{"compound": "wurtzite AlN", "space_group": "P63mc", "system": "Sb on N's site, charge 0", "method": "r2SCAN", "remark": "such values missed their lab check, which had only other elements", "mean Al 2p BE shift vs. defect-free bulk in the initial-state approximation (3 atoms 2.4 Å from the defect centre, lower-valued of 2 groups at this distance) [eV]": -0.23, "Al 2p BE shift vs. defect-free bulk in the initial-state approximation (single atom 2.4 Å from the defect centre, higher-valued of 2 environments at this distance) [eV]": 0.09, "initial-state Al 2p BE shift vs. pristine bulk (one atom, 3.1 Å from defect center) [eV]": 0.43}
{"compound": "SiH3CH2CHCH2* fragmentation step giving CH2CHCH2* + SiH3* on a CoSi(100) slab with an Co/Si mixed termination", "method": "RPBE//rev-vdW-DF2", "remark": "not checked against measurements", "reaction energy at infinite separation of the adsorbed species [eV]": -0.10}
{"compound": "an O vacancy holding one H in amorphous In-Ga-Zn oxide (In:Ga:Zn = 2:3:1)", "system": "mean over sites", "method": "HISS + transition-state theory with r²SCAN prefactors", "remark": "a learned potential made the glass; not checked against measurements; in r2SCAN it would probably ionise first at some sites", "common logarithm of the jump frequency in s⁻¹, lowest-barrier step from H on a metal to a hydroxyl group, charge +1, 100 °C": -6.2, "common logarithm of the jump frequency in s⁻¹, lowest-barrier step from H on a metal to a hydroxyl group, charge +1, 250 °C": -0.7, "common logarithm of the jump frequency in s⁻¹, lowest-barrier step from H on a metal to a hydroxyl group, charge +1, 400 °C": 2.4}
{"compound": "hcp Pb", "space_group": "P63/mmc", "system": "r2SCAN structure", "method": "r²SCAN with spin–orbit coupling", "ρλ along the a axis at constant λ [×10⁻¹⁶ Ω m²]": 9.32, "c-axis ρ₀λ figure of merit in the constant-mean-free-path approximation [×10⁻¹⁶ Ω m²]": 9.09, "resistivity-mean free path product ρλ in the constant-λ approximation (from the orientationally averaged conductivity) [×10⁻¹⁶ Ω m²]": 9.24}
{"compound": "CH4 adsorbed on Al/Co-terminated CoAl(110)", "method": "rev-vdW-DF2", "remark": "this method missed its lab check on binding energies", "free energy of adsorption with harmonic vibrational contributions at 200 °C and 10 Pa [eV]": 0.68, "free energy of adsorption with harmonic vibrational contributions at 300 °C and 10 Pa [eV]": 0.84, "free energy of adsorption with harmonic vibrational contributions at 400 °C and 10 Pa [eV]": 0.98}
{"compound": "reaction Ir(C2H4)(Cp)* → Ir(C2H4)* + (Cp)* on Si-terminated IrSi(011) (axes b < a < c)", "method": "harmonic transition-state theory on RPBE//rev-vdW-DF2", "log10 k_fwd (s⁻¹) at 200 °C": 7.3, "log10 k_fwd (s⁻¹) at 300 °C": 8.2, "log10 k_fwd (s⁻¹) at 400 °C": 8.9, "base-10 logarithm of the per-site reverse rate constant in s⁻¹ at 300 °C and unit coverages": 6.9}
{"compound": "aq. reaction yielding CH4 + Si(OSiH3)3(OP(O)(OH)2) from Si(CH3)(OSiH3)3 + H3PO4", "system": "un-ionized molecules at 1 M in pure water, without explicit solvation", "method": "DLPNO-CCSD(T)/CBS//B3LYP-D4 plus ωB97M-V/SMD solvation", "remark": "checked against only a few measurements", "change in Gibbs energy on reaction at 25 °C [kJ mol⁻¹]": -90.4}
{"compound": "beta-Si3N4", "space_group": "P63/m", "system": "Ti on Si's site next to interstitial H, charge -2, spin 1/2, about Cs symmetry, nucleus: H with 2 Si at 1.75 Å and 1 Ti at 1.78 Å, part of the defect, 1.78 Å from the atom with the most spin", "method": "HSE06", "¹H Fermi contact coupling [MHz]": -15.7, "¹H anisotropic hyperfine constant b (A∥ = a + 2b) [MHz]": 11.1, "Voronoi spin population of the atom [electrons]": 0.013, "integrated s spin density inside the atomic PAW sphere [electrons]": -0.004}
{"compound": "clean W(110)", "system": "reaction [C6H5N]H* + HfCp2Cl2 → [C6H5N]Hf(C5H5)2Cl* + HCl (HfCp2Cl2 = dichlorobis(cyclopentadienyl)hafnium) at a full inhibitor layer of aniline (bound by aniline → C6H6N* + ½ H2; 2.0 per nm²), 1.48 nm² periodic slab, gas held at 10 Pa", "method": "transition-state theory on r²SCAN+rVV10", "remark": "not checked against measurements; from a constrained structure, not a true saddle; with estimated vibrations", "log10(A / s⁻¹) for the reaction from the adsorbed state at 250 °C": 13.1, "log10 k_fwd (k_fwd in s⁻¹, adsorbed reactant) at 250 °C": 3.0}
{"compound": "Ge", "system": "substitutional As next to substitutional Ga, at the measured lattice, charge 0, atom: Ge with 3 Ge at 2.45 to 2.46 Å and 1 As at 2.48 Å, 2.5 Å from the defect", "method": "HSE06 ΔSCF on r²SCAN geometries", "remark": "such values missed their lab check; one k-point can split like atoms by about 0.3 eV", "Ge 2p core-electron binding energy shift (ΔCEBE) relative to the pristine lattice [eV]": 0.32}
{"compound": "bare α-Al2O3(0001)", "system": "ordered monolayer of the amine C4H11N (R-NH2 → RNH2*, R = butyl), 2.56 molecules per nm², 1 per cell", "method": "BEEF-vdW on rev-vdW-DF2 geometries", "remark": "this kind of calculation missed its lab check; such changes were mostly too negative", "work function change upon coating (vacuum level shift, no band bending) [eV]": -1.51}
{"compound": "Ge:Sb (Fd-3m, [Sb] = 6.8×10²⁰ cm⁻³, 1.56% of Ge sites)", "system": "periodic dopants in the neutral charge state, undoped r2SCAN lattice vectors, spin-orbit effects omitted, bottom of the conduction band taken at L", "method": "r2SCAN", "remark": "not checked against measurements", "EV(doped) − EV(undoped) with the host cores aligned [eV]": -0.054, "unfolded weight at the valence band edge Ev [%]": 99, "fraction of the valence band edge state on antimony [%]": 2.3, "conduction-band shift ΔEc relative to the undoped crystal, aligned at the host cores [eV]": -0.054, "spectral weight retained by the conduction band edge [%]": 99, "antimony character of the conduction band edge [%]": 2.4}
{"compound": "monoclinic HfO2", "system": "substitutional W on the Hf site next to a vacant Hf site, minimum-energy configuration at every charge state", "method": "HSE06", "remark": "not checked against measurements", "triple acceptor level (2-/3-) above Ev [eV]": 3.94, "pressure derivative of the (-2/-3) level position above the valence-band maximum [meV/GPa]": 11, "rate of change with pressure of EC − ET for the (-2/-3) level [meV/GPa]": -10}
{"compound": "MgO in the rock-salt structure with Be occupying 4 of the 16 Mg sites in the cell", "system": "one quasi-random cell, (001) film clamped to the lattice of NbN, space group P1, pseudocubic axes a ≤ b, single domain at 0 K and fixed strain", "method": "PBEsol", "remark": "the same calculation in r2SCAN+rVV10 missed its lab check; the rock-salt cell is far from its ideal form; r2SCAN+rVV10 misses the rise in permittivity seen in real (Be,Mg)O films", "⟨εs⟩": 13.5, "out-of-plane static κ": 10.2, "total (electronic + ionic) dielectric constant along a": 12.8, "static permittivity εb": 17.6, "total (ionic + electronic) dielectric constant in the c direction": 10.2}
{"compound": "gaseous Hf(OC6H5)I3", "method": "ωB97X-D3(BJ)", "magnitude of the dipole moment [D]": 2.50}
{"compound": "O_i in a-In-Ga-Zn-O (In:Ga:Zn = 4:2:3)", "system": "at a site where it rests at charge 0 as a peroxide ion, with O bonded to Ga at 1.89 Å, Zn at 2.09 Å, and O bonded to Ga at 2.05 Å, Zn at 2.25 Å, In at 2.40 Å", "method": "r2SCAN", "remark": "a learned potential made the glass; not checked against measurements, and a related check on crystals missed; one site in one model", "transition level (0/2-) above Ev [eV]": 0.77}
{"compound": "perovskite cell of 4 SrTiO3 units with 3 of its strontium atoms replaced by barium", "system": "lowest arrangement found, (111) film at +2% biaxial strain, space group Pm", "method": "r²SCAN+rVV10", "remark": "not checked against measurements; for one orientation of the dopants", "average Ba bond length [Å]": 2.846, "min. Ba bond length [Å]": 2.748, "effective coordination number (ECoN) of Ba": 11.8, "maximum displacement of barium atoms from their ideal sites [Å]": 0.13, "average Sr bond length [Å]": 2.800, "min. Sr bond length [Å]": 2.659}
{"compound": "otherwise chlorine-covered, 2×1-reconstructed (001) surface of silicon", "system": "reaction CH3* + H* → CH4(g) (recombinative desorption) at the two atoms of one dimer (Si-CH3 and Ge-H), calculated in a cell of 2.36 square nanometers", "method": "transition-state theory on r²SCAN+rVV10", "remark": "this method missed its lab check on barriers; a higher saddle may lie on the way; other bonds change too; the surface rearranged as it relaxed", "log_10 of the elementary rate constant k in s⁻¹ for passage over the barrier at T = 400 °C": -4.2, "log_10 of the elementary rate constant k in s⁻¹ for passage over the barrier at T = 600 °C": -0.2, "log_10 of the elementary rate constant k in s⁻¹ for passage over the barrier at T = 800 °C": 2.4, "log_10 of the elementary rate constant k in s⁻¹ for passage over the barrier at T = 1000 °C": 4.2}
{"compound": "ScNi", "space_group": "Pm-3m, #221", "system": "r2SCAN lattice parameters and atomic positions", "method": "r²SCAN + Boltzmann transport with a constant mean free path", "remark": "this method missed its lab check", "295 K Hall concentration (unsigned, from the mean Hall coefficient) [×10²² cm⁻³]": 15.0, "Hall mobility per nm of mean free path at 295 K [cm²/Vs]": 0.577}
{"compound": "surface reaction OSiO* → SiO* + O* on the Si-terminated MnP-type RhSi(011) surface (axes b < a < c)", "method": "RPBE//rev-vdW-DF2", "remark": "the top lies below the separated reactants or products", "forward activation barrier from the adsorbed reactant [eV]": 1.20}
{"compound": "one scandium atom on free-standing monolayer 1H-TaS2 with one tantalum vacancy", "system": "adsorption site, 47-atom periodic sheet", "method": "rev-vdW-DF2", "work function on the side with the atom [eV]": 6.14}
{"compound": "(Zn, Zr)-codoped w-GaN with Zn on 8.33% and Zr on 8.33% of cation sites", "system": "(0001)-oriented film at -2% biaxial strain, single Ga40Zn4Zr4N48 special quasirandom structure, monodomain", "method": "LDA", "remark": "the same calculation in r2SCAN+rVV10 missed its lab check", "effective piezoelectric coefficient d33,f of a clamped film along the film normal [pm/V]": 2.36}
{"compound": "gas-phase dissociative electron attachment e⁻ + Mo(cod)(CO)4 → Mo(cod)(CO)3⁻ + CO", "system": "cod: 1,5-cyclooctadiene", "method": "B2GP-PLYP-D3(BJ)//ωB97X-D3(BJ)", "remark": "not checked against measurements", "thermodynamic threshold (T = 0 K) [eV]": 0.19}
{"compound": "α-cristobalite SiO2(101) slab with single (Q3) silanols at a coverage of 4.9 nm⁻²", "system": "O atom (in a molecule with no bond to the surface; bonded to C; one of 2 alike) of intact adsorbed CoCp(CO)2, adsorbed at a surface density of 0.61 × 10¹⁴ per cm²", "method": "PBEsol ΔSCF on r²SCAN+rVV10 geometries", "remark": "its lab check passed, but had no case like this", "O 1s core ionization energy (relative to the vacuum level of the surface with no adsorbate, calibrated using one experimental peak) [eV]": 539.44, "XPS chemical shift of O 1s from the substrate component [eV]": 1.50}